Formula; System; Method; Remark; Result
rock-salt MgO with 1 Sc for Mg and 1 Li for Mg in 16 formula units; lowest arrangement found, stress-free, space group I4/mmm, pseudocubic axes a ≤ b ≤ c; r2SCAN+rVV10; this method missed its lab check; "frequency of the soft mode polarized along a 358 1/cm; soft-mode frequency ωs in the b direction 358 1/cm; frequency of the soft mode polarized along c 350 1/cm; fractional soft-mode contribution to ε_ion along a 0.15; fractional soft-mode contribution to ε_ion along b 0.15; proportion of the ionic dielectric response along c arising from the soft phonon 0.29"
rutile TiO2 supercell (16 formula units) containing 2 interstitial H plus 1 Pb substituting for Ti; lowest arrangement found, stress-free, space group P1, the ideal rutile cell's axes a ≤ b; DFT (LDA); "the same calculation in r2SCAN+rVV10 missed its lab check; the rutile cell can't hold a distortion that may lower it; undoped rutile TiO2 comes out much too soft"; "frequency of the soft mode polarized along a 68 1/cm; soft-mode frequency ωs in the b direction 189 1/cm; frequency of the soft mode polarized along c 84 1/cm"
B1 CaO with 1 substitutional Mg on the Ca sublattice per 16-formula-unit supercell; stress-free, space group Im-3m, pseudocubic axes a ≤ b ≤ c; DFT-PBEsol; the same calculation in r2SCAN+rVV10 missed its lab check; "frequency of the soft mode polarized along a 183 1/cm; soft-mode frequency ωs in the b direction 183 1/cm; frequency of the soft mode polarized along c 183 1/cm; fractional soft-mode contribution to ε_ion along a 0.20; fractional soft-mode contribution to ε_ion along b 0.20; proportion of the ionic dielectric response along c arising from the soft phonon 0.20"
perovskite-phase SrTiO3 with Nd occupying 3 of the Sr sites and Al occupying 3 of the Ti sites in 8 formula units; one quasi-random cell, stress-free, space group P1, pseudocubic axes a ≤ b ≤ c; DFT (LDA); "the same calculation in r2SCAN+rVV10 missed its lab check; the cell is polar, so this may be a frozen ferroelectric's response; omits the quantum motion that keeps real SrTiO3 non-polar"; "frequency of the soft mode polarized along a 136 1/cm; soft-mode frequency ωs in the b direction 53 1/cm; frequency of the soft mode polarized along c 190 1/cm; fractional soft-mode contribution to ε_ion along a 0.25; fractional soft-mode contribution to ε_ion along b 0.10; proportion of the ionic dielectric response along c arising from the soft phonon 0.13"
B1 MgO with 8 substitutional Be on the Mg sublattice per 16-formula-unit supercell; lowest arrangement found, stress-free, space group I41/a, pseudocubic axes a ≤ b ≤ c; r2SCAN+rVV10; "this method missed its lab check; the rock-salt cell is probably only metastable; the rock-salt cell is far from its ideal form"; "frequency of the soft mode polarized along a 126 1/cm; soft-mode frequency ωs in the b direction 259 1/cm; frequency of the soft mode polarized along c 259 1/cm; fractional soft-mode contribution to ε_ion along a 0.30; fractional soft-mode contribution to ε_ion along b 0.21; proportion of the ionic dielectric response along c arising from the soft phonon 0.21"
Ruddlesden-Popper Sr4Ti3O10 with 1 K for Sr and 1 Ta for Ti in 2 formula units; lowest arrangement found, stress-free, space group C2, the ideal Ruddlesden-Popper cell's axes a ≤ b; DFT (LDA); the same calculation in r2SCAN+rVV10 missed its lab check; "frequency of the soft mode polarized along a 130 1/cm; soft-mode frequency ωs in the b direction 131 1/cm; frequency of the soft mode polarized along c 244 1/cm; fractional soft-mode contribution to ε_ion along a 0.32; fractional soft-mode contribution to ε_ion along b 0.32; proportion of the ionic dielectric response along c arising from the soft phonon 0.13"
perovskite SrZrO3 with 1 Zn for Zr and 2 Ta for Zr in 8 formula units; lowest arrangement found, stress-free, space group P-1, pseudocubic axes a ≤ b ≤ c; DFT-PBEsol; the same calculation in r2SCAN+rVV10 missed its lab check; "frequency of the soft mode polarized along a 208 1/cm; soft-mode frequency ωs in the b direction 100 1/cm; frequency of the soft mode polarized along c 191 1/cm; fractional soft-mode contribution to ε_ion along a 0.11; fractional soft-mode contribution to ε_ion along b 0.11; proportion of the ionic dielectric response along c arising from the soft phonon 0.08"
B1 CaO with 8 substitutional Zn on the Ca sublattice per 16-formula-unit supercell; one quasi-random cell, stress-free, space group P1, pseudocubic axes a ≤ b ≤ c; DFT-PBEsol; the same calculation in r2SCAN+rVV10 missed its lab check; "frequency of the soft mode polarized along a 95 1/cm; soft-mode frequency ωs in the b direction 71 1/cm; frequency of the soft mode polarized along c 63 1/cm; fractional soft-mode contribution to ε_ion along a 0.09; fractional soft-mode contribution to ε_ion along b 0.14; proportion of the ionic dielectric response along c arising from the soft phonon 0.10"
SrZrO3 (perovskite, 8 f.u.) with Na-for-Sr substitution (×2) and O vacancy (×1); lowest arrangement found, stress-free, space group Pm, pseudocubic axes a ≤ b ≤ c; DFT (LDA); "the same calculation in r2SCAN+rVV10 missed its lab check; the cell is polar, so this may be a frozen ferroelectric's response"; "frequency of the soft mode polarized along a 76 1/cm; soft-mode frequency ωs in the b direction 211 1/cm; frequency of the soft mode polarized along c 103 1/cm; fractional soft-mode contribution to ε_ion along a 0.18; fractional soft-mode contribution to ε_ion along b 0.11; proportion of the ionic dielectric response along c arising from the soft phonon 0.11"
Ta/Li co-substituted rutile TiO2 (3 Ta and 1 Li per 16 f.u., each replacing one Ti); lowest arrangement found, stress-free, space group Cm, the ideal rutile cell's axes a ≤ b; DFT-PBEsol; "the same calculation in r2SCAN+rVV10 missed its lab check; the rutile cell can't hold a distortion that may lower it; functionals disagree on how polar it is; the cell is polar, so this may be a frozen ferroelectric's response; undoped rutile TiO2 comes out much too soft"; "frequency of the soft mode polarized along a 43 1/cm; soft-mode frequency ωs in the b direction 43 1/cm; frequency of the soft mode polarized along c 73 1/cm; fractional soft-mode contribution to ε_ion along a 0.33; fractional soft-mode contribution to ε_ion along b 0.33; proportion of the ionic dielectric response along c arising from the soft phonon 0.16"